First-principles data

[PBE+D3(BJ)] Sn3S5Se (space group P3m1), -2.25% biaxial strain in the (0001) plane: electron effective mass = 0.36 m0
[PBE+D3(BJ)] CrO₃ (space group #40), ε_[100] = +3%, uniaxial (remark: doubtful): electron effective mass = 4.97 m0